{"compound": "clean, OH-free siloxane surface of α-quartz SiO2(0001)", "system": "reaction BCl3 → BCl2* + Cl* (dissociative adsorption), 1.44 nm² surface cell", "method": "r2SCAN+rVV10", "remark": "not checked against measurements", "reactant adsorption energy (negative if bound) [eV]": -0.34}
{"compound": "(2×1)-reconstructed Si(100) carrying one H on every dimer atom", "system": "etch step (*Si)2SiCl2 + HCl(g) → (*Si)SiCl3 + *SiH (HCl breaking the Si-Si back bond; once the site has reacted with 1 HCl), surface unit cell of 1.18 nm²", "method": "ωB97M-V//r2SCAN+rVV10", "remark": "not checked against measurements", "adsorption energy before reaction (negative if bound) [eV]": -0.16, "energy of reaction at the most stable site found, referenced to the separated reactants [eV]": -0.67}